formula, symmetry, case, functional, remark, substitution energy [eV]
double perovskite MgLa2GeO6, -, "point defect Fe_Mg, 1 in 4", GGA-PBEsol, -, 4.27
LaLuO3, No. 62, "point defect Ti_Lu, 1 in 8", r²SCAN, -, 1.80
cubic Zn3N2, -, "point defect Ga_Zn, 1 in 24", r²SCAN, doubtful, 0.26
Zr5C3Sn2, No. 12, "point defect S_C (site 2 of 2), 1 in 9", GGA-PBEsol, -, -0.62
NaPt3O4, Pm-3n, "C substituting for O, 1 in 16", HSE, doubtful: it includes the strain energy of another functional's geometry, 2.90
Ba3SiO5, No. 140, "point defect Cr_Si, 1 in 4", vdW-DF-cx, doubtful: it includes the strain energy of another functional's geometry, 3.24
La3NiIn5, No. 157, "point defect Sn_In (9-fold site), 1 in 15", r²SCAN, -, -0.39
Fr2MoAgBr6, Fm-3m, "Cs substituting for Fr, 1 in 8", HSE, doubtful: it includes the strain energy of another functional's geometry, -0.15
chalcopyrite AgGaSe2, -, "point defect Al_Ga, 1 in 10", r²SCAN, -, -0.79
Hf3Ta4C7, No. 2, "point defect Sc_Hf (site 2 of 2), 1 in 6", PET-OMat-S (machine-learned potential), -, 0.28
K3ZrNb2O9, No. 164, "point defect Ta_Nb, 1 in 6", r²SCAN+SOC, doubtful: it includes the strain energy of another functional's geometry, -0.77
CaPd2Zn2, No. 127, "point defect Pt_Pd, 1 in 12", vdW-DF3-opt2, doubtful: it includes the strain energy of another functional's geometry, -0.35